Calculated properties

Gd5YN6 (space group C2/m) by r2SCAN meta-GGA -> formation energy -1.8 eV per atom
Mg5MnAg6 (space group Immm) by r2SCAN meta-GGA -> formation energy -0.2 eV per atom